Crystal & Symmetry & Theory & Remark & Net magnetic moment [μB/atom] \\
\hline
Bi₂Te₃ & P3̄c1 & r2SCAN+D4 & - & 0.00 \\
Ba₄CaLaFe₆O₁₆ & P1 & r2SCAN+U & the magnetic order is undecided & 0.00 \\
Li3CuCd6 & P21/m & r2SCAN+rVV10 & - & 0.00 \\
CsLaO₂ & R3̄m & DFT-r2SCAN & - & 0.00 \\
Dy2ScAlO6 & P21/c & DFT-r2SCAN & 4f moments left out & 0.00 \\
NdMgGa₂ & I4₁/amd & DFT-r2SCAN & 4f moments left out & 0.00 \\
La₄Si₂TeS & R3̄m & r2SCAN+rVV10 & - & 0.00 \\
Co3Al3Si & R-3m & DFT-r2SCAN & - & 0.20 \\
LaSmAl₂O₆ & Pmn2₁ & DFT-r2SCAN & 4f moments left out & 0.00 \\
La2(CN2)3 & C2/m & DFT-r2SCAN & - & 0.00 \\
KBaTa₂Si₆O₁₈ & P312 & DFT-r2SCAN & the magnetic order is undecided & 0.04 \\
Cs₂Ge₂SiO₇ & Cc & r2SCAN+rVV10 & - & 0.00 \\
GdZn₂CoN₁₆H₃₂Cl₈ & P2/m & r2SCAN+rVV10 & the magnetic order is undecided & 0.08 \\
Tl₃LuIn₂Se₆ & C2/m & DFT-r2SCAN & - & 0.00 \\
AlTa4Te4 & Pbam & r2SCAN+rVV10 & - & 0.00 \\
Ti₁₃Se₁₂S₁₄ & P3̄m1 & DFT (LDA) & - & 0.00 \\
Ba₆RuO₈ & I4/mmm & DFT-r2SCAN & the magnetic order is undecided & 0.13 \\
SnWO4 & Pnna & DFT (LDA) & - & 0.00 \\
Sr₂FeAlO₅ & Ima2 & r2SCAN+U & - & 0.00 \\
CaTa₂Ru₃ & P4/mmm & DFT-r2SCAN & - & 0.00 \\
LiIn₅Se₈ & P4̄2m & r2SCAN+rVV10 & - & 0.00 \\
K₃Sc₃PoSe₅ & P2₁/m & DFT-r2SCAN & - & 0.00 \\
Ni₃₇MnO₃₈ & R3̄ & r2SCAN+U & - & 0.04 \\
MgHfSe3 & Fddd & r2SCAN+rVV10 & - & 0.00 \\